Simulation summary

B2 AuMg (space group Pm3̄m, cubic) | r2SCAN meta-GGA | density of states within about 0.4 eV of the Fermi energy 0.263 states/eV per atom | frequency of the highest optical mode at Γ in the computed cell 254.8 cm-1
Ga₂Se₃ (space group Pbcn, orthorhombic) | mBEEF | density of states within about 0.4 eV of the Fermi energy 0.306 states/eV per atom
Si₅Tl₆ (space group R3̄c, rhombohedral) | DFT-LDA | density of states within about 0.4 eV of the Fermi energy 0.326 states/eV per atom
AgS (space group C2/m, monoclinic) | DFT-LDA (remark: doubtful: it relaxed to a cell whose proportions differ from the given one's by over 8%) | density of states within about 0.4 eV of the Fermi energy 0.458 states/eV per atom
Ba₁₀CaLa (space group I4/mmm, tetragonal) | PBEsol+SOC | density of states within about 0.4 eV of the Fermi energy 1.493 states/eV per atom
Ti3Ta3Al2C4 (space group P-3m1) | HSE06 hybrid DFT | density of states within about 0.4 eV of the Fermi energy 0.244 states/eV per atom
WIrNiSi3 (space group Pmm2) | rVV10 | density of states within about 0.4 eV of the Fermi energy 0.563 states/eV per atom
ordered Mo₀.₅W₀.₅O₂ (space group P4̄2₁m, tetragonal) | r²SCAN-L | density of states within about 0.4 eV of the Fermi energy 0.272 states/eV per atom